Calculated properties

Interstitial B paired with Ti substituting for Cu in Cu in Fm-3m (108-site cell, d_pair = 2.14 Å, 4 host neighbors in common, CN(B–Cu) = 5) was studied in r²SCAN, where its relaxation volume change ΔV_rel on pairing equals 0.8 Å^3, its largest displacement among the host lattice atoms equals 0.33 Å, its QTAIM atomic charge q(Ti) equals 1.40 e, its nearest Ti–Cu separation equals 2.52 Å, its distance of the titanium atom from its nominal lattice position equals 0.14 Å and its QTAIM atomic charge q(B) equals -0.45 e.

The N-N pair (interstitial N) in Al in Fm-3m (108-site supercell, 3.20 Å apart, sharing no host neighbours, each N beside 4 Al) was studied in r²SCAN, where its relaxation volume change ΔV_rel on pairing equals -0.9 Å^3, its largest displacement among the host lattice atoms equals 0.17 Å, its QTAIM atomic charge q(N) equals -2.46 e and its nearest N–Al separation equals 1.85 Å.

Interstitial H paired with Ti substituting for Mo in Mo in Im-3m (108-site cell, d_pair = 1.83 Å, 2 host neighbors in common, CN(H–Mo) = 3) was studied in r²SCAN, where its relaxation volume change ΔV_rel on pairing equals -0.2 Å^3, its largest displacement among the host lattice atoms equals 0.07 Å, its QTAIM atomic charge q(Ti) equals 1.22 e, its nearest Ti–Mo separation equals 2.70 Å, its distance of the titanium atom from its nominal lattice position equals 0.07 Å and its QTAIM atomic charge q(H) equals -0.57 e.